First-principles data

Within PBE, the (11$\bar{2}$0) surface plane of MgIn$_2$TiN$_4$ (space group P$\bar{6}$m2, No. 187) (slab thickness = 8.8 Å) is found to have a theoretical smallest direct gap of 0.453 eV.
The (101) surface plane of TiV$_4$Si$_3$ (space group I4/mcm, No. 140) (slab thickness = 10.6 Å) was studied in LDA (remark: doubtful: it includes the strain energy of another functional's geometry), where its surface energy equals 2.4 J/m2.
A neutral iron antisite on the bismuth site (Fe$_{Bi}$) in rhombohedral bismuth ferrite (30-atom supercell) was studied in PBEsol, where its mean outward shift of the defect site's first shell of neighbours equals -0.223 Å and its largest shift of a host atom equals 0.408 Å.
Within HSE03, a sheet of ScSbSeTe2 (space group R3m) (1 layer) is found to have a theoretical band gap of 1.3 eV.
The (11$\bar{2}$0) surface plane of AlCu (space group R$\bar{3}$m, No. 166) (slab thickness = 5.5 Å) was studied in LDA, where its density of states within about 0.2 eV of the Fermi level equals 0.412 states/eV per atom.
Hf$_3$TiC$_2$N$_2$ (space group P4mm, No. 99) was studied in PBE, where its bulk modulus equals 245 GPa.
SiGe5N8 (space group I-4) was studied in PBEsol, where its longitudinal speed of sound in a polycrystal equals 7.976 km/s, its transverse speed of sound in a polycrystal equals 4.429 km/s and its elastic Debye temperature equals 660.3 K.
Within r2SCAN, AlInPO5 (space group P1) is found to have an electron effective mass of 1.10 m_e.
The (11$\bar{2}$0) surface plane of ordered Cd$_{0.5}$Zn$_{0.5}$Se (space group P3m1, No. 156) (slab thickness = 6.1 Å) was studied in LDA, where its electron affinity equals 4.1 eV.
bismuthinite (bismuth sulfide) was studied in PBEsol, where its mean electronic relative permittivity equals 15.26 and its long-wavelength refractive index (mean over directions) equals 3.906. In experiments on it, the electronic permittivity is 10.9 (orthorhombic).
Within PBE, a neutral O vacancy in LaZnPO (space group P4/nmm) (under -2.4% of biaxial strain in the (001) plane (on the ordered crystal's own axes), 32-atom cell) is found to have a mean outward shift of the defect site's first shell of neighbours of 0.122 Å and a largest shift of a host atom of 0.138 Å.
Within SevenNet-0 (machine-learned potential), Hf2SiGeO8 (space group P-1) is found to have a shear modulus (Hill average) of 105.7 GPa, a Young's modulus (Hill average) of 271.5 GPa, a highest zone-centre vibration of the computed cell of 791.4 cm⁻¹, an energy of mixing from Si3GeO8 and Hf3GeO8 in the C2/m structure of 61.87 meV/atom, a Poisson's ratio (Hill average) of 0.285 and a longitudinal speed of sound in a polycrystal of 6.799 km/s.